DFT results

monoclinic SnTiO$_4$ [Pm]
functional: r²SCAN
formation energy: -2.56 eV/atom

trigonal PoS$_2$ [P-3m1]
functional: r2SCAN+D4
density: 5.72 g/cm³
energy above competing phases: -61 meV/atom

tetragonal ordered Cs$_{0.5}$K$_{2.5}$OI [P4/mmm]
functional: r2SCAN+rVV10
remark: without LO-TO splitting
highest zone-center phonon frequency: 271 cm-1

orthorhombic Y$_2$LaGe [Cmcm]
functional: r²SCAN
largest atomic moment: 0.31 μB
magnetisation: 0.22 T
size of the spin polarisation at Fermi level: 6 %
lead of parallel spins over the best other order: 12 meV per magnetic atom

triclinic W$_2$Hg$_2$O$_7$ [P-1]
functional: r²SCAN
density: 8.06 g/cm³
energy above competing phases: 33 meV/atom
cohesive energy: 5.10 eV/atom

tetragonal AlNaSi$_2$ [I-42d]
functional: r²SCAN
density: 2.18 g/cm³
energy above competing phases: 101 meV/atom
cohesive energy: 3.51 eV/atom

trigonal RhRb$_3$H$_6$ [P-3m1]
functional: r²SCAN
formation energy: -0.36 eV/atom

KBe2F5 [P321]
functional: r²SCAN
electronic permittivity: 1.85

cubic YSr$_2$SbO$_6$ [Fm-3m]
functional: r²SCAN
calculated band gap: 4.61 eV

rhombohedral Cu$_7$Ba$_4$Ge$_3$P$_{13}$ [R3c]
functional: r²SCAN
net magnetic moment: 0.00 μB/atom

monoclinic RbSbO$_2$ [C2/c]
functional: HSE
calculated band gap: 3.28 eV

monoclinic Pb$_2$NaSbTe$_4$ [Cm]
functional: HSE
calculated least direct gap: 1.23 eV

tetragonal LiKO [P4/nmm]
functional: r2SCAN+rVV10
formation energy: -1.60 eV/atom

trigonal BiPoI [P-3m1]
functional: rev-vdW-DF2
formation energy: -0.30 eV/atom

orthorhombic InHf$_3$N [Cmcm]
functional: r2SCAN+rVV10, from the optical spectrum
plasma energy of the free electrons: 3.84 eV

CsBH4 [F-43m]
functional: r²SCAN
density: 2.49 g/cm³
energy above competing phases: -121 meV/atom
cohesive energy: 3.16 eV/atom
experiment: CsBH4 (cubic, Fm-3m): density = 2.404 g/cm³